First-principles data

## In2O3 (Ia-3) with Ti on 3.12% of the In sites (9.5×10²⁰ cm⁻³), periodic array of neutral dopants, site beside 6 O, at the undoped r2SCAN lattice, site symmetry 2, no spin-orbit coupling
TASK on r2SCAN geometries results
remark: not checked against measurements
computed energy gap of the pure host crystal: 2.672 eV

## β-Ga2O3:Si (C2/m, [Si] = 6.3×10²⁰ cm⁻³, on 1.67% of Ga sites), periodically repeated neutral dopants, site with 4 O neighbors, r2SCAN lattice constants of the pristine host, no SOC
r²SCAN results
remark: not checked against measurements
computed energy gap of the pure host crystal: 2.964 eV